Calculated properties

r²SCAN run on Eu on top of ZnTe(110) finished: interface energy = -3.64 J/m²
a dielectric-dependent hybrid with spin–orbit coupling run on β-Ga1.75In0.25O3/β-Ga0.75Al1.25O3 heterostructure (substrate: β-Al0.25Ga1.75O3(−201)) (remark: this method failed a lab check: barrier for holes) finished: hole barrier from the first layer into the second = 0.455 eV
r2SCAN+rVV10 with HSE06 band edges run on Fm-3m MgS(100) on Fd-3m MgAl2O4(100) finished: valence offset (film less substrate) = 2.50 eV, conduction offset (film less substrate) = -0.940 eV
r2SCAN+rVV10 run on I-42d CuBSe2(110) on Pnnm InS(010) finished: work of separation = 0.463 J/m², shortest distance across = 1.88 Å, interface dipole = -1.12 eV
r2SCAN+rVV10 with HSE06 band edges run on tetragonal HgCdTe2(100) [zincblende (110)] covered by hexagonal Zr5Si3(10-10) (remark: this method failed a lab check: a barrier's change between two metals on one substrate) finished: electron barrier = -0.379 eV, hole barrier = 0.811 eV
r2SCAN+rVV10 run on monoclinic Ta2O5(100) deposited on tetragonal SnO2(101) finished: work of separation = 3.35 J/m², shortest distance across = 2.07 Å, interface dipole = 0.0919 eV
r2SCAN+rVV10 run on cubic HfN(100) deposited on cubic ScPtSb(100) finished: shortest distance across = 2.11 Å, interface dipole = -1.71 eV
r2SCAN+rVV10 run on rhombohedral Th3N4(0001) deposited on cubic Ge(111) finished: work of separation = 1.44 J/m², shortest distance across = 1.88 Å, interface dipole = -1.46 eV
r2SCAN+rVV10 with HSE06 band edges run on tetragonal CdSnP2(100)/rhombohedral CuGaO2(01-12) heterostructure finished: valence offset (film less substrate) = 0.451 eV, conduction offset (film less substrate) = -0.790 eV
r²SCAN run on Al0.8Zn0.2O1.4 deposited on GaN (remark: a learned potential made the glass) finished: insulator density = 3.06 g/cm³, insulator's optical permittivity = 2.63
HSE06 with spin–orbit coupling run on Cd0.3125Zn0.6875Se/Zn0.5625Cd0.4375Se0.75Te0.25 heterostructure (substrate: Zn0.5625Cd0.4375Se0.75Te0.25(001)) finished: electron barrier from the first layer into the second = 0.0157 eV, hole barrier from the first layer into the second = -0.230 eV, calculated first layer's gap = 1.74 eV, calculated second layer's gap = 1.53 eV
r2SCAN+rVV10 with HSE06 band edges run on rhombohedral Sr2NI(11-20) covered by hexagonal TaSi2(10-11), lattice match 3 (remark: this method failed a lab check: a barrier's change between two metals on one substrate) finished: electron barrier = 1.01 eV, hole barrier = 1.79 eV
r2SCAN+rVV10 run on I-42d MgGeP2(110) on P-3m1 ZrS2(0001) finished: work of separation = 0.261 J/m², shortest distance across = 2.82 Å, interface dipole = -0.182 eV
r2SCAN+rVV10 run on Bi2Te2Se/GaSe heterobilayer finished: binding energy = 12.6 meV/Å², spacing = 3.75 Å, interface dipole = 0.0386 eV
r2SCAN+rVV10 run on cubic CaO(100) deposited on orthorhombic BaSiO3(001) finished: work of separation = 0.567 J/m², shortest distance across = 2.42 Å, interface dipole = 0.544 eV
r2SCAN+rVV10 run on orthorhombic PtSi(101) deposited on orthorhombic HfGeTe4(010) finished: shortest distance across = 2.55 Å, interface dipole = 0.423 eV
r2SCAN+rVV10 with HSE06 band edges run on R-3m Bi2Se3(0001) on P-6m2 GaSe(0001) finished: valence offset (film less substrate) = -0.301 eV, conduction offset (film less substrate) = -1.86 eV
r2SCAN+rVV10 run on Al(111)/ZrNCl monolayer junction finished: unrelaxed work of separation = 0.283 J/m², spacing = 3.53 Å, work function of the contact = 4.17 eV, change of vacuum level on adding the sheet = 0.576 eV
r2SCAN+rVV10 run on cubic LaMg3(110) deposited on InSe(0001) (P-6m2), lattice match 2 finished: shortest distance across = 2.51 Å, interface dipole = -1.58 eV
r2SCAN+rVV10 run on cubic Pd(100) deposited on tetragonal Ba2ZrS4(001) (remark: this method failed a lab check: work of separation) finished: work of separation = 1.69 J/m²
r²SCAN run on VSi2 on top of GaSb(110) finished: interface energy = 1.38 J/m²
r2SCAN+rVV10 with HSE06 band edges run on tetragonal Pb2ZrTiO6(100) [perovskite (110)] covered by orthorhombic Cu3Sn(001) (remark: this method failed a lab check: a barrier's change between two metals on one substrate) finished: hole barrier = 2.17 eV
r2SCAN+rVV10 with HSE06 band edges run on orthorhombic GeAsSe(001)/tetragonal BaSe3(001) heterostructure finished: valence offset (film less substrate) = 0.404 eV, conduction offset (film less substrate) = 0.823 eV
HSE06 with r2SCAN's spin-orbit shift run on SnSe2 on SnS (remark: unreliable, as it has next to no gap) finished: calculated lower sheet's gap = 2.13 eV, calculated upper sheet's gap = 1.45 eV